Computed values

* gaseous W(CO)3⁻, doublet, anion of: tricarbonyltungsten: ωB97X-D3(BJ) net atomic charge of tungsten in the Hirshfeld scheme -0.15 e, charge per CO ligand (Hirshfeld) -0.28 e, Hirshfeld spin on W 0.94, ρ_spin per CO ligand (Hirshfeld) 0.02
* Hf0.5Zr0.5O2:(Ta,N) in the polar Pca2₁ phase, 6.25% cation-site Ta and 3.12% anion-site N, no applied stress, one SQS realization with cell contents Hf15Zr15Ta2O62N2: r2SCAN (remark: not checked against measurements) average ion-clamped dielectric constant ε∞ 5.03
* the aqueous cleavage of the Si-O bond of Si(CH(CH3)2)(OH)2-OSiH3 (a cluster model of a low-k film or a silane's monolayer) by water (helped by H3PO4), 3 further explicit waters, etchant at 1 mol/L, associative path: ωB97M-V/SMD//B3LYP-D4 (remark: this method missed its lab check) electronic energy of the entrance-channel complex relative to the separated-reactant asymptote -47.0 kJ mol⁻¹, electronic energy change from the isolated reactants to the first TS (silicon–oxygen bond formation and hydrogen transfer) 26.6 kJ mol⁻¹, Eel(adduct intermediate) − Eel(separated reactants) 20.7 kJ mol⁻¹, electronic energy of TS2 (Si-O bond cleavage and H transfer) relative to the separated reactants 23.4 kJ mol⁻¹, ΔEel(separated reactants → product complex) -28.4 kJ mol⁻¹
* splitting of Ir(CH2CHCH2)(CH2CCH2)* into co-products Ir(CH2CHCH2)* and CH2CCH2* on the (211) face of iridium: harmonic transition-state theory on r²SCAN+rVV10//rev-vdW-DF2 (remark: the same calculation in rev-vdW-DF2 missed its lab check on barriers) log10(kf/s⁻¹) at 200 °C 4.7, log10(kf/s⁻¹) at 300 °C 6.2, log10(kf/s⁻¹) at 400 °C 7.3, log10 of the backward rate constant in site⁻¹ s⁻¹ at 300 °C and unit coverages 5.2
* a-SiO2 (4.1 OH/nm²), reaction O-H* + MoOCl4 → O-MoOCl3* + HCl at a full inhibitor layer of acetic acid (bound by AcOH + OH* → C2H3O2* + H2O; 3.4 per nm²), less one molecule per cell,, surface cell area 1.45 nm², p = 10 Pa: transition-state theory on r²SCAN+rVV10 (remark: not checked against measurements; one patch of a glass that a learned potential made; the slab has a lower form; with estimated vibrations) log10 of the site-normalized net reaction rate in s⁻¹ at 250 °C, with competing channels neglected -2.0, log10 of the site-normalized net reaction rate in s⁻¹ at 400 °C, with competing channels neglected -1.7, log10 of the site-normalized net reaction rate in s⁻¹ at 550 °C, with competing channels neglected -1.4
* β-ZrF4(100) surface, reaction Zr* + F* + Ga(NMe2)3(g) → Zr(NMe2)* + GaF(NMe2)2(g) at a top Zr atom (originally bonded to 6 F), simulation cell with a 1.54 nm² cross-section parallel to the surface: rev-vdW-DF2//r²SCAN+rVV10 (remark: not checked against measurements) reaction energy of ligand uptake -0.05 eV
* adsorbed cyclo[CH2CH2CH2CHCH] on the Si-terminated Mo5Si3(110) surface: rev-vdW-DF2 (remark: this method missed its lab check on binding energies) harmonic Gibbs free energy of adsorption at 10 Pa and 200 °C -0.15 eV, harmonic Gibbs free energy of adsorption at 10 Pa and 300 °C 0.14 eV, harmonic Gibbs free energy of adsorption at 10 Pa and 400 °C 0.42 eV
* reaction RuO(dmpd)* → RuO* + dmpd* on Ru(0001), dmpd: 2,4-dimethylpentadienyl: harmonic transition-state theory on optB88-vdW//rev-vdW-DF2 (remark: the same calculation in rev-vdW-DF2 missed its lab check on barriers; the barrier may be far too high, as the path may not begin at the reactant's lowest pose; an earlier saddle may be higher) log10(kf/s⁻¹) at 200 °C 2.1, log10(kf/s⁻¹) at 300 °C 4.0, log10(kf/s⁻¹) at 400 °C 5.3, log10 of the backward rate constant in site⁻¹ s⁻¹ at 300 °C and unit coverages 3.5
* one W adatom on W(110) with substitutional Ge at x = 0.25 in the first atomic layer: transition-state theory on PBEsol with r²SCAN+rVV10's prefactor (remark: not checked against measurements; the added element's arrangement is assumed; the prefactor is assumed, and may be tenfold off) single-path rate of place exchange between adatom and surface atom at 25 °C 4.2e+08 s⁻¹, single-path rate of place exchange between adatom and surface atom at 100 °C 2.4e+09 s⁻¹, single-path rate of place exchange between adatom and surface atom at 250 °C 1.7e+10 s⁻¹, single-path rate of place exchange between adatom and surface atom at 400 °C 5.1e+10 s⁻¹
* Al5Mo (R-3c), interstitial N atom (N_i): r2SCAN defect relaxation volume (192-site supercell) 7.4 Å^3, nearest defect atom–Al distance 1.86 Å
* wurtzite-type AlN with strontium substituted on 4.17% and zirconium on 4.17% of the cation sites, single-domain, fully relaxed Al44Sr2Zr2N48 supercell, one special quasi-random structure: HSE06 (remark: the same calculation in r2SCAN+rVV10 missed its lab check) 33 component of the piezoelectric strain tensor d 7.3 pm/V, 31 component of the piezoelectric strain tensor d -2.9 pm/V, 15 component of the piezoelectric strain tensor d -3.3 pm/V, thin-film piezoelectric coefficient d33,f along c, substrate-clamped 5.25 pm/V
* noncentrosymmetric orthorhombic Pca2₁ polymorph of HfO2, -2% biaxial strain relative to the polar phase's (001) plane, lowest-energy orientation for this phase: PBEsol (remark: not checked against measurements) shortest lattice parameter of the pseudocubic cell 4.917 Å, second-longest pseudocubic lattice parameter 5.124 Å, longest cell edge in the pseudocubic setting 5.245 Å
* β-Ga2O3 (C2/m), O-site As (As_O), O sublattice position coordinated by 3 Ga atoms, mean separation 1.91 Å, total spin magnetization 1 μB (charge state 0), 0 μB (charge state -1): DD-r²SCAN (remark: one charge is never the lowest (negative U); the host also self-traps holes; such values missed their lab check) photoluminescence linewidth at 0 K for recombination of a valence-band hole with the defect in charge state -1 0.48 eV
* the gas-phase dissociative electron attachment e⁻ + SiMe(NCO) → Si(NCO)⁻ + CH3: PBE0-D3(BJ)//ωB97X-D3(BJ) (remark: not checked against measurements) Eth (thermochemical, 0 K) 1.68 eV
* intermediate complex in the ligand exchange ScBr3 + Zn(C2H5)2 → Sc(C2H5)Br2 + Zn(C2H5)Br in the gas phase, spin singlet, new bonds made and old ones not yet broken, off-path: ωB97X-D3(BJ) bond order (Mayer) of the additional Br···Zn bonding interaction between the reactants 0.24, Hirshfeld partial charge summed over the first reactant's atoms -0.18 e
* wurtzite ZnO, Zn-site Ru (Ru_Zn), spin-5/2 defect with charge +1 in a roughly C_3v configuration: PBEsol on HSE06 geometries net unpaired spin on all oxygen atoms combined 1.30 electrons, net unpaired spin on all ruthenium atoms combined 3.51 electrons, net unpaired spin on all zinc atoms combined 0.19 electrons
* amorphous WO3 with 4.1 OH per nm² (a model of tungsten's native oxide), reaction O-H* + MoO2Cl2 → O-MoO2Cl* + HCl at a full inhibitor layer of ethanol (bound by EtOH + OH* → C2H5O* + H2O; 3.4 per nm²), less one molecule per cell,, 1.46 nm² cell, gas at 10 Pa: transition-state theory on r²SCAN+rVV10 (remark: not checked against measurements; from a constrained structure, not a true saddle; one patch of a glass that a learned potential made; with estimated vibrations) Arrhenius Ea of the reaction from the adsorbed state at 400 °C 0.62 eV, lg(A/s⁻¹) for the forward reaction of the adsorbed reactant, T = 400 °C 13.2, base-10 logarithm of the unimolecular rate constant from the adsorbed state in s⁻¹ at 400 °C 8.6, log10 kr (reverse reaction, kr in s⁻¹) at 400 °C 10.3, log10 of the reaction probability at 400 °C -3.9
* SiBr4 on the bare p(2×2)-reconstructed Ge(100) surface with buckled dimers, molecular adsorption, coverage 0.78 nm⁻²: ωB97M-V//r²SCAN+rVV10 (remark: the same calculation in r2SCAN+rVV10 missed its lab check; at best metastable, as a reacted form is lower in r2SCAN+rVV10) adsorbate binding energy Eb (more negative = stronger binding) -0.69 eV
* gaseous TeH(NHtBu): PBE0-D3(BJ) Te-H bond length (central atom to ligand) 1.675 Å, Te-N bond length (central atom to ligand) 2.014 Å, intrinsic atomic orbital charge on the central Te 0.32 e, Bader partial charge on the Te centre 0.66 e
* a-Al2O3 (7.2 OH/nm²), tricarbonyl(cycloheptatriene)molybdenum adsorbed, cell footprint 1.11 nm²: transition-state theory on HSE06-D3(BJ)//r²SCAN+rVV10 (remark: not checked against measurements; one patch of a glass that a learned potential made; the slab has a lower form) Arrhenius activation energy of molecular desorption at 250 °C 1.08 eV, lg(k_des/s⁻¹), molecular desorption, T = 150 °C 6.0, lg(k_des/s⁻¹), molecular desorption, T = 250 °C 8.4, lg(k_des/s⁻¹), molecular desorption, T = 350 °C 10.1, lg(k_des/s⁻¹), molecular desorption, T = 450 °C 11.3
* zinc blende GaP, N–H complex (N_P–H_i), lowest formation energy configuration for each q: r2SCAN (remark: not checked against measurements) V_rel (q = -1, EF = VBM) -18.5 Å^3, relaxation volume in charge state -1 with the Fermi level at the conduction band minimum -15.5 Å^3, lowest (most negative or least positive) strain derivative of the formation energy among defect orientations, (001) biaxial tension, charge state -1, Fermi level at the valence band maximum 112 meV/%, max. slope of formation energy vs. (001) biaxial tensile strain across orientational variants of the defect, q = -1, EF = VBM 125 meV/%, minimum ∂E_form/∂ε over orientations, uniaxial tension along [110] with lateral relaxation, charge state -1, Fermi level at Ev 51 meV/%, maximum strain derivative of the defect formation energy over orientations, uniaxial tension along [110], charge state -1, Fermi level at the VBM 71 meV/%
* amorphous SiBCN with 8% H (modelled as Si28B24N54C8H10), reaction Si-C + H2O → Si-OH + H-C of one molecule with one Si-C bond, at one 1.82 Å bond picked for a low transition state, with the attacked Si bonded to 3 N and 1 C, and the leaving C to 1 B and 2 Si at angles of 106° and 133° to the bond: rev-vdW-DF2 on r²SCAN+rVV10 geometries (remark: the same calculation in r2SCAN+rVV10 missed its lab check on reaction energies; the glass is a bond-switching model; other bonds change too; this glass's gap and easiest reactions may be those of defects; the attacked bond doesn't fully break; counted from a lower form of the glass) energy of the product minus that of the free molecule plus the empty glass -0.81 eV
* Ga-Zn-O in the amorphous phase (Ga:Zn at. ratio 1:1), Ga atom (neighbours O at 1.88, 1.89, 1.95, 1.99 and 2.00 Å; nearest metal Ga at 3.11 Å; 5.58 Å from the defect) at an O vacancy holding one H (charge 0; as H on metal; the missing O was bonded to 2 Ga and 1 Zn; nearest metals Zn at 1.9 Å, Ga at 1.9 Å, Ga at 2.3 Å, Zn at 3.3 Å and Ga at 3.3 Å): r2SCAN (remark: not checked against measurements; a learned potential made the glass; this method's Ga and In couplings were 30 to 70% too small in two measured radicals; the isotropic part lacks core polarization; this form is never the stable one in HSE06) isotropic average Tr(A)/3 of the ⁶⁹Ga hyperfine tensor -16.4 MHz, gallium-69 principal hyperfine value of least magnitude -16.1 MHz, ⁶⁹Ga hyperfine principal value (intermediate in magnitude) -16.4 MHz, gallium-69 principal hyperfine parameter A of largest magnitude -16.7 MHz
* Br-adsorbed NiSi(010) (14.2 atoms/nm² on the bare surface, Pnma setting with b shortest), removal of one surface atom as NiBr2(g), simulation cell with a 1.13 nm² cross-section parallel to the surface: RPBE//r²SCAN+rVV10 (remark: not checked against measurements; a rebuilt layer, which a real surface needn't reach; an upper bound; the starting surface has a lower form) minimum removal energy over the sites sampled, any ligands coming from the surface 1.23 eV